DFT results

cubic Ag2O(111) surface, d_slab = 5.6 Å by PBE+D3(BJ) -> electron affinity 4.56 eV